* amorphous InGaZnO4 cooled from the melt at 270 K/ps, Ga atom (neighbours O at 1.84 and 1.84 Å; H at 1.66 Å; nearest metal Zn at 2.71 Å; 1.34 Å from the defect) with the most spin in its sphere at an O vacancy holding one H (charge 0; as H on metal; the missing O was bonded to 1 In, 1 Ga and 1 Zn; nearest metals Ga at 1.3 Å, Zn at 2.2 Å, In at 2.3 Å, In at 3.1 Å and Ga at 3.5 Å): r²SCAN (remark: not checked against measurements; a learned potential made the glass; it may ionize in a larger cell; this method's Ga and In couplings were 30 to 70% too small in two measured radicals; the isotropic part lacks core polarization; this form is never the stable one in HSE06) isotropic ⁶⁹Ga hyperfine coupling 1548 MHz, principal ⁶⁹Ga hyperfine value (smallest in size) 1474 MHz, principal ⁶⁹Ga hyperfine value (middle in size) 1483 MHz, principal ⁶⁹Ga hyperfine value (largest in size) 1688 MHz
* amorphous Ga-Zn-O with Ga:Zn = 2:1, Ga atom (neighbours O at 1.84, 1.86 and 1.87 Å; H at 1.60 Å; nearest metal Zn at 3.06 Å; 1.6 Å from the defect) at an O vacancy holding one H (charge 0; as H on metal; the missing O was bonded to 2 Ga and 1 Zn; nearest metals Ga at 1.8 Å, Ga at 2.0 Å, Zn at 2.4 Å, Ga at 3.6 Å and Ga at 3.6 Å): LAK on r2SCAN geometries (remark: not checked against measurements; a learned potential made the glass; it may ionize in a larger cell; the isotropic part lacks core polarization; this form is never the stable one in HSE06) isotropic ⁶⁹Ga hyperfine coupling 724 MHz, principal ⁶⁹Ga hyperfine value (smallest in size) 702 MHz, principal ⁶⁹Ga hyperfine value (middle in size) 702 MHz, principal ⁶⁹Ga hyperfine value (largest in size) 767 MHz
* amorphous Ga2O3 (a-Ga2O3), Ga atom (neighbours O at 1.87, 1.88 and 1.90 Å; nearest metal Ga at 2.99 Å; 3.79 Å from the defect) with the most spin in its sphere at an O vacancy holding one H (charge 0; as H on metal; the missing O was bonded to 3 Ga; nearest metals Ga at 2.0 Å, Ga at 2.1 Å, Ga at 2.1 Å, Ga at 3.0 Å and Ga at 3.2 Å): r²SCAN (remark: not checked against measurements; a learned potential made the glass; this method's Ga and In couplings were 30 to 70% too small in two measured radicals; the isotropic part lacks core polarization; this form is never the stable one in HSE06) isotropic ⁶⁹Ga hyperfine coupling 3521 MHz, principal ⁶⁹Ga hyperfine value (smallest in size) 3441 MHz, principal ⁶⁹Ga hyperfine value (middle in size) 3441 MHz, principal ⁶⁹Ga hyperfine value (largest in size) 3680 MHz